First-principles data

natroxalate (NaCO2); DFT (PBE); crystallographic density D$_x$: 2.23 g/cc; formation energy with respect to competing phases: 8 meV atom⁻¹; E$_{coh}$ per atom: 5.34 eV per atom